With HSE06 on r2SCAN geometries, we obtain for Sb-doped ZnTe (F-43m, 6.25% of Te sites substituted, 1.1×10²¹ cm⁻³) (periodically arranged neutral impurities, cell dimensions from r2SCAN+rVV10 for the undoped crystal, no spin-orbit interaction) (remark: this method missed its lab check) a ΔE_BM (pristine host, rigid-band model, equal hole density) of 0.465 eV, a plasma effective mass of holes (undoped host, rigid bands, same carrier density) of 0.533 m₀ and an unscreened plasma energy E_p for an equal density of holes in the frozen band structure of the undoped crystal of 1.70 eV. Calculations on R3m InGaZnO4 with Sn substituted for 6.25% of the Zn atoms (7.7×10²⁰ cm⁻³) (crystal with separate Ga and Zn layers, neutral dopants in a periodic supercell, undoped r2SCAN lattice parameters, without SOC) with r2SCAN (remark: the same calculation in HSE06 missed its lab check) yield a Burstein–Moss shift of the undoped host at the same electron concentration in the rigid-band approximation of 1.439 eV, a rigid-band conductivity effective mass of the pure host at the same free-electron density of 0.498 m₀ and an unscreened plasma energy of the undoped host in the rigid-band approximation at the same electron concentration of 2.06 eV. With r2SCAN, we obtain for ZnTe (space group F-43m) doped with 5.6×10²⁰ cm⁻³ Li occupying 3.12% of the Zn sublattice (periodically arranged neutral impurities, cell dimensions from r2SCAN+rVV10 for the undoped crystal, no spin-orbit interaction) (remark: the same calculation in HSE06 missed its lab check) a blue shift of the absorption edge of 0.310 eV, an optical effective mass of holes m*_opt of 0.538 m₀ and an intraband plasma frequency of 1.19 eV. Calculations on InAs (space group F-43m) doped with 5.6×10²⁰ cm⁻³ Sn occupying 3.12% of the As sublattice (periodically arranged neutral impurities, cell dimensions from r2SCAN+rVV10 for the undoped crystal, no spin-orbit interaction) with HSE06 on r2SCAN geometries (remark: this method missed its lab check) yield a ΔE_BM (pristine host, rigid-band model, equal hole density) of 0.387 eV, a plasma effective mass of holes (undoped host, rigid bands, same carrier density) of 0.450 m₀ and an unscreened plasma energy E_p for an equal density of holes in the frozen band structure of the undoped crystal of 1.30 eV. Calculations on MgZnO2 (Pmc21) with In on 6.25% of the Zn sites (1.3×10²¹ cm⁻³) (ordered alloy, periodic array of neutral dopants, at the undoped r2SCAN lattice, no spin-orbit coupling) with HSE06 on r2SCAN geometries (remark: this method missed its lab check) yield a Burstein–Moss shift of the undoped host at the same electron concentration in the rigid-band approximation of 1.117 eV, a rigid-band conductivity effective mass of the pure host at the same free-electron density of 0.488 m₀ and an unscreened plasma energy of the undoped host in the rigid-band approximation at the same electron concentration of 1.93 eV. With HSE06 on r2SCAN geometries, we obtain for c-Ge (Fd-3m) containing 1.4×10²¹ Cd atoms per cm³ on lattice sites (3.12 at.%) (periodically repeated neutral dopants, lattice constants fixed at the undoped r2SCAN values, no SOC, L-point conduction band edge) (remark: this method missed its lab check) an optical gap widening in a charged cell of the undoped host with as many holes and a uniform negative background of 1.225 eV, an optical effective mass of the undoped host with the same number of holes in a jellium background of 0.357 m₀ and an unscreened plasmon energy of the undoped host at matched hole density in a homogeneous neutralizing background of 3.25 eV. With TASK on r2SCAN geometries, we obtain for ZnTe (space group F-43m) doped with 2.8×10²⁰ cm⁻³ Al occupying 1.56% of the Zn sublattice (periodically arranged neutral impurities, cell dimensions from r2SCAN+rVV10 for the undoped crystal, no spin-orbit interaction) (remark: the same calculation in HSE06 missed its lab check) a Burstein–Moss shift of the undoped host at the same electron concentration in the rigid-band approximation of 0.432 eV, a rigid-band conductivity effective mass of the pure host at the same free-electron density of 0.251 m₀ and an unscreened plasma energy of the undoped host in the rigid-band approximation at the same electron concentration of 1.24 eV. With HSE06 on r2SCAN geometries, we obtain for cubic ZnS (F-43m) with Br at 6.25% of the S positions and a dopant density of 1.6 × 10²¹ /cm³ (periodic neutral impurities, r2SCAN lattice of the undoped host, spin-orbit coupling neglected) (remark: this method missed its lab check; the sampled k-points may miss some valleys) an optical band gap widening (undoped host, same electron concentration, jellium background) of 1.252 eV, an optical effective mass of the undoped host with the same number of electrons added in a jellium background of 0.462 m₀ and an unscreened plasma energy E_p of the undoped host with an equal conduction-electron density on a uniform positive background of 2.18 eV.